DFT results

When monoclinic H<sub>2</sub>MgF<sub>4</sub> in C2/m is calculated with HSE06+D3(BJ), the calculated band gap is 8.85 eV.